Calculated properties

cubic La2O3 in Ia-3, Pd(i) by r2SCAN with HSE06 band edges (remark: a lower state may be missing; less sure for a partly filled d or f shell; r2SCAN misplaces the host's 4f levels; the host's gap may be too narrow) -> charge-state transition level (+2/0) referenced to the VBM 2.06 eV, charge-state transition level (+2/0) under the CBM 2.87 eV
the reaction WO2Cl2* + Si* → WO2Cl* + SiCl* on Si-terminated tetragonal WSi2(112) precovered with 12.9 O per nm², 1.24 nm² cell by harmonic transition-state theory on optB88-vdW//rev-vdW-DF2 (remark: the same calculation in rev-vdW-DF2 missed its lab check on clean surfaces' barriers; the surface itself rearranges; the layer rearranges into a higher form than its reference, and a lower one may exist; an adsorbed state may be short-lived; the barrier may be far too high, as the path may not begin at the reactant's lowest pose; may include a further rebuilding of the surface; only an estimate, as no saddle converged) -> log10 of the reverse reaction rate per site in s⁻¹ at unit coverages and 300 °C -25.1
low-cristobalite SiO2(101) (single-silanol coverage: 4.9 nm⁻²), band of the symmetric Hf-O stretch of O bonded to two Hf (mixed with the Hf-N stretch of N bonded to two C and Hf; Hf-O stretch of OH bonded to two Hf; one mode per cell) at the reacting site after the step Hf-O-H* + Hf(NMe2)4 → Hf-O-Hf(NMe2)3* + HNMe2 (earlier: HfCl4 binds at O-H and loses Cl as HCl, then H2O replaces the grafted group's Cl with OH, releasing HCl (three times)), lateral cell size 1.6 nm² by rev-vdW-DF2 (remark: not checked against measurements; the product may have lower forms) -> IR band intensity per simulation cell (electric field along the surface normal) 0.6 km/mol
Pd2Si in P-62m, Au on Si's site, the lowest of the inequivalent sites by optB86b-vdW on r2SCAN geometries (remark: not checked against measurements) -> Au impurity formation energy, referenced to bulk Au and bulk Si 1.91 eV
O vacancy with added SH near the interface of amorphous SiO2 on amorphous InGaZnO4, in the amorphous InGaZnO4, 0.8 Å away from interface 1 by HSE (remark: one site in one model; the passivant doesn't stay bonded at the defect; this method missed its lab check) -> isotropic part of the 33S hyperfine tensor at the atom with the largest spin, charge state +4 1.5 MHz
wurtzite InN in P63mc, indium vacancies, defect charge of -3 by HSE06 (partly with r2SCAN force constants) + T-matrix (remark: not checked against measurements; the defect's scattering is probably a little low; a charged defect's resonance can depend on the cell's size; a lower structure may have been missed; this charge state may not be the stable one) -> lowest resonance frequency in phonon scattering from the phase shifts, including broad resonances 2.5 THz
amorphous Al2O3 surface at a coverage of 7.2 OH per nm², Cl atom (bonded to Mo; accepting 2 H bonds from O; one of 4 alike) of intact adsorbed MoCl5, adsorbed at a surface density of 0.90 × 10¹⁴ per cm² by PBEsol ΔSCF on r2SCAN+rVV10 geometries (remark: its lab check passed, but had no case like this; one small patch, and a learned potential made the glass; the surface is metastable, as it has a lower form) -> BE(Cl 2p3/2) relative to E_vac of the surface prior to adsorption (single-line experimental calibration) 203.73 eV
cubic IrAl in Pm-3m, v(Ir)^× by optB86b-vdW on r2SCAN geometries (remark: not checked against measurements) -> E_f (bulk Ir reference) 0.57 eV
bare AlN(10-10), etch step *AlBr + HBr(g) → *AlBr-Br + H (on 1 N), where Br is shared with Al (HBr splitting its H-Br bond; once the site has reacted with 1 HBr), 0.93 nm² cell by HSE06-D3(BJ)//r2SCAN+rVV10 (remark: not checked against measurements; a barrierless path may exist; the molecule first splits at other atoms) -> E_TS − E_intermediate 0.24 eV, E_TS (relative to separated reactants) -0.83 eV
pristine (010) facet of β-phase Ga2O3, etch step HBr(g) → Br (on 2 Ga) + H (on 1 O) (HBr splitting its H-Br bond, starting over Ga and O), periodic slab with a lateral area of 1.37 nm² by r2SCAN+rVV10 (remark: the surface is metastable, as it has a lower form) -> ΔZPE_rxn (separated reactants → product) 0.16 eV
SiHCl3* → SiHCl2* + Cl* on Co/Si-terminated CoSi(100) with 4.3 preadsorbed PF3 per nm², simulation cell of 1.17 nm² in the surface plane by RPBE//rev-vdW-DF2 (remark: the saddle has no imaginary mode on a rigid slab; an earlier saddle may be higher) -> activation energy of the reverse reaction from the separately adsorbed products 2.11 eV, E_TS relative to the gas-phase reactant 2.95 eV
amorphous In-Ga mixed oxide with a molar In-to-Ga ratio of 2:1, Ga atom (bonded to 4 O at 1.83 to 1.93 Å), defect-free, melt-quenched sample 6 by r²SCAN (remark: such values missed their lab check; a learned potential made the glass) -> quadrupole interaction constant C_Q of the ⁷¹Ga nucleus 27.4 MHz, EFG asymmetry parameter η 0.32
amorphous In-Ga-Zn-O (In:Ga:Zn = 1:3:2), 36 Ga atoms, defect-free, melt-quenched sample 6 by r²SCAN (remark: not checked against measurements; a learned potential made the glass) -> rms deviation of per-atom initial-state Ga 1s shifts from their mean 0.18 eV, minimum initial-state Ga 1s binding energy shift relative to the mean -0.49 eV, maximum initial-state Ga 1s binding-energy shift relative to the mean over these atoms 0.41 eV
fluorite CaF2, migration of the nitrogen interstitial, path: the lowest for long-range travel, charge -1 by HSE (remark: a rival form or path lies close; not checked against measurements) -> pressure derivative of the migration barrier, dE_m/dP 6.4 Å3
hexagonal Ta5N6 in P63/mcm, Pt(Ta), lowest-energy inequivalent site by optB86b-vdW on r2SCAN geometries (remark: not checked against measurements) -> Pt impurity formation energy, referenced to bulk Pt and bulk Ta 4.82 eV
hydroxylated monoclinic ZrO2(-111), with 4.5 bridging OH per nm², N atom (in C12H29N3Ta; bonded to 2 C and Ta; N-C 1.47 to 1.48 Å, N-Ta 2.03 Å) of the adsorbed product of the step O-H* + Ta(NtBu)(NEt2)3 → O-Ta(NtBu)(NEt2)2* + HNEt2, coverage 0.75 per nm² by r2SCAN ΔSCF on r2SCAN+rVV10 geometries (remark: not checked against measurements; the product may have lower forms) -> N 1s core-level shift relative to N bonded to 2 C and Ta in gas-phase Ta(NtBu)(NEt2)3 -0.20 eV, initial-state part of the N 1s shift (relative to N bonded to 2 C and Ta in gaseous Ta(NtBu)(NEt2)3) 0.86 eV, final-state (screening) part of the N 1s shift (relative to N bonded to 2 C and Ta in gaseous Ta(NtBu)(NEt2)3) -1.06 eV
reaction of [Co(H2O)6]²⁺ with C10H8N2 in water to give [Co(C10H8N2)(H2O)4]²⁺ and 2 H2O, ligand, in any protonation state: 2,2′-bipyridine by r2SCAN-D4/SMD//B3LYP-D4 with no outer waters (remark: the same calculation in ωB97M-V/SMD missed its lab check; the method's mean absolute error on like measurements is 10.1 log units) -> log10 K_assoc at T = 25 °C 11.5
gaseous Sb(NHMe)3, name: tris(methylamido)antimony by G0W0@ωB97X-D3(BJ)//ωB97X-D3(BJ) (remark: not checked against measurements) -> binding energy of the occupied level numbered 2 from the HOMO, degenerate sets counted once 8.5 eV, binding energy of the occupied level numbered 3 from the HOMO, degenerate sets counted once 9.4 eV, binding energy of the occupied level numbered 4 from the HOMO, degenerate sets counted once 10.2 eV, binding energy of the occupied level numbered 5 from the HOMO, degenerate sets counted once 11.6 eV, binding energy of the occupied level numbered 6 from the HOMO, degenerate sets counted once 12.2 eV, binding energy of the occupied level numbered 7 from the HOMO, degenerate sets counted once 13.5 eV
solution-phase equilibrium [TeO2(OH)]⁻ ⇄ [TeO3]²⁻ + H⁺ (solvent: water) by LC-ωPBE-D3(BJ)/SMD//B3LYP-D4 with no outer waters and a literature proton hydration energy (remark: the same calculation in ωB97M-V/SMD missed its lab check; the method's mean absolute error on like measurements is 4.1 log units) -> acidity constant pK_a at 25 °C 19.4
amorphous In-Ga-Zn-O (In:Ga:Zn = 2:1:1), Ga atom (with a share of the trapped electrons; neighbours O at 1.96, 2.00, 2.03 and 2.22 Å; nearest metal Ga at 2.48 Å; 1.63 Å from the defect) at an O vacancy holding one H (charge -1; as H on metal; the missing O was bonded to 1 In, 2 Ga and 1 Zn; nearest metals Ga at 1.6 Å, Ga at 1.6 Å, Zn at 2.1 Å, In at 2.1 Å and In at 3.7 Å) by r²SCAN (remark: a learned potential made the glass; it may ionize in a larger cell; metals trap two of the electrons, and in HSE06 such forms are almost never as stable as charge +1) -> change in atomic-sphere s occupancy Δn_s (same atom, with the defect minus without) 0.11
prereaction complex for the ligand exchange SnH3Cl(g) + AlH3(g) → SnH4(g) + AlH2Cl(g), in the singlet electronic state by PW6B95-D3(BJ)//ωB97X-D3(BJ) (remark: not checked against measurements) -> enthalpy change from the free reactants at 298 K -53.0 kJ/mol
otherwise H-covered diamond(110), reaction SiH3* → SiH2* + H* (decomposition of an adsorbed fragment; the group's H moves to a surface C atom that is bonded to its site) at two bonded surface atoms (C-SiH3 and bare C), 1.07 nm² cell by r2SCAN+rVV10 (remark: the reference surface relaxed to a lower form) -> TS bond length of the new H-C bond 1.53 Å, saddle-point distance R(Si···H) of the bond broken in the reaction 1.69 Å, lower limit for the imaginary reaction-coordinate frequency of the activated complex 1555 cm⁻¹
dissociation of adsorbed Ir(CH2CHCH2)(CO)3 into adsorbed Ir(CH2CCH2)(CO)3 and H on H-precovered Ir(211) (5.5 H atoms per nm²), simulation cell of 1.82 nm² in the surface plane by harmonic transition-state theory on optB88-vdW//rev-vdW-DF2 (remark: the same calculation in rev-vdW-DF2 missed its lab check on clean surfaces' barriers; an adsorbed state may be short-lived; it may split as it lands; may be too fast, as any rise to the separated fragments isn't counted) -> base-10 logarithm of the forward reaction rate constant in s⁻¹ at 200 °C 9.3, base-10 logarithm of the forward reaction rate constant in s⁻¹ at 300 °C 9.8, base-10 logarithm of the forward reaction rate constant in s⁻¹ at 400 °C 10.1
Si-N bond breaking by H2O (NH3-assisted, aqueous, Si3N4 cluster model Si(NH2)(OH)2-N(SiH3)2), 1 M etchant, 3 more waters treated explicitly, associative channel by r2SCAN-D4/SMD//B3LYP-D4 (remark: this method missed its lab check; ωB97M-V's Si-N barriers are far below those from measured etch rates) -> Gibbs free energy barrier at 25 °C (largest rise from the reactants or any preceding minimum) 46.9 kJ/mol, log10 of the pseudo-first-order Eyring rate constant per bond in s⁻¹ at 25 °C and 1 mol/L etchant 4.6
cubic GaP, Au(Ga), charge +1, spin 3/2, about Td symmetry, nucleus: Ga with 4 P at 2.36 Å, 7.7 Å from the atom with the most spin, mean of 12 alike by r2SCAN on HSE06 geometries (remark: the ground state is unsure) -> integrated spin magnetization in the atom's Voronoi volume 0.005 electrons
the reaction RhCl(CO)2* → Rh(CO)2* + Cl* on Si-terminated MnP-type RhSi(011) (axes b < a < c) precovered with 20.2 Rh per nm², 1.58 nm² cell by optB88-vdW//rev-vdW-DF2 (remark: the same calculation in rev-vdW-DF2 missed its lab check on clean surfaces' barriers; the surface itself rearranges) -> E_TS relative to the gas-phase reactant -4.75 eV
tetragonal (P42/nmc) phase of HfO2 doped with Ho on 12.5% of cation sites, with 3.12% of the O sites vacant for charge compensation, relaxed lattice parameters and positions (zero stress), one Hf28Ho4O62 SQS, no configurational averaging by HSE06 on r2SCAN+rVV10 geometries (remark: not checked against measurements; the tetragonal cell is distorted, and is tetragonal only on average; 4f levels left out) -> highest occupied state relative to that of the ferroelectric Pca2_1 phase (anion alignment) 0.01 eV, E_CBM − E_CBM(polar Pca21 phase), aligned at the anions 0.61 eV
Al2O3 layer on the (001) surface of germanium, Ge atom (bonded to 1 N at 1.92 Å and 3 Ge at 2.49 to 2.57 Å; bonded to the added N; 1.8 Å into the Ge from the interface) at a Ge dangling bond (backed by three Ge) with N in place of the Ge (charge -2; 1.2 Å into the Ge from the interface) in a stack by r2SCAN ΔSCF on HSE06 geometries (remark: atoms' shifts narrowly missed their lab check; one small model of the interface) -> ΔE_B(Ge 2p) referenced to the mean E_B inside the Ge without the defect -0.43 eV
freestanding (110)-oriented rutile TiO2 (P42/mnm) film 6 cation layers thick, 2×1 cell with bare faces: 2 Gd substituted for Ti, 1 V_O, 38 Å² cell, dopant layer = 2nd cation layer from the surface by PBEsol on r2SCAN+rVV10 geometries (remark: not checked against measurements) -> solution energy (taking up bixbyite Gd2O3 and giving off rutile TiO2) 0.367 eV per Gd, doping-induced change in the vacuum level difference (dopant-side surface minus opposite surface) 0.30 eV
tetragonal RuO2 in P42/mnm, F(i), ground-state configuration, 3 Ru and 4 O around F, matrix O forced out of lattice positions by r²SCAN (remark: run without spin, though r2SCAN would give the crystal moments) -> partial charge on fluorine from Bader analysis -0.58 e, fluorine atomic volume V from Bader partitioning 8.3 Å3
NH3-mediated Si–Ge bond hydrolysis in SiH(GeH3)(OH)–GeH3 (SiGe cluster model) in water, 1 M etchant, 3 more waters treated explicitly, associative channel by r2SCAN-D4/SMD//B3LYP-D4 (remark: this method missed its lab check; ωB97M-V's barriers for Ge and SiGe are far above those from measured etch rates) -> Gibbs free energy barrier at 25 °C (largest rise from the reactants or any preceding minimum) 38.7 kJ/mol, log10 of the pseudo-first-order Eyring rate constant per bond in s⁻¹ at 25 °C and 1 mol/L etchant 6.0
aminated monoclinic HfO2(001) with 3.8 bridging NH2 and 3.8 bridging OH per nm², band of the O-H stretch of hydrogen-bonded OH bonded to two Hf (one mode per cell) at the reacting site before the step N-H* + SiMe3(NMe2) → N-SiMe3* + HNMe2, lateral cell size 1.1 nm² by r2SCAN+rVV10 -> mean internuclear distance r of the bonds taking part in the stretch 0.997 Å, bond-projected interatomic force constant in Cartesian coordinates 33.4 eV/Å², H···O H-bond distance 1.70 Å